* Cu3 O1 [P-31m], at 12 GPa: GGA-PBEsol volume 9.9 Å³/atom